Computed values

Task: estimate the r2SCAN+rVV10 result for orthorhombic Ti2VMoN2 (titanium vanadium molybdenum nitride) (space group Imm2) (-2% [001] uniaxial strain).
Answer: theoretical bandgap energy 0.00 eV